Computed values

According to r2SCAN, scheelite-type lutetium vanadate in I4₁/a, tetragonal (temperature: 600 K) has a cubic forces at classical thermal displacements percent of harmonic of 20, a four phonon percent of heat carrying phonons scattering of 6 and a tunnelling percent of conductivity of 17.

According to r2SCAN, calcite-type gallium orthoborate (temperature: 600 K) has a cubic forces at classical thermal displacements percent of harmonic of 17, a four phonon percent of heat carrying phonons scattering of 7 and a tunnelling percent of conductivity of 7.

According to r2SCAN, Sr2Pt3O8 in R-3m (at 600 K) has a cubic forces at classical thermal displacements percent of harmonic of 19, a four phonon percent of heat carrying phonons scattering of 6 and a tunnelling percent of conductivity of 4.

At the r2SCAN+U level, trigonal CoPtRuO₆ in P3̄1c, trigonal (temperature: 300 K) shows a cubic forces at classical thermal displacements percent of harmonic of 15, a four phonon percent of heat carrying phonons scattering of 4 and a tunnelling percent of conductivity of 3.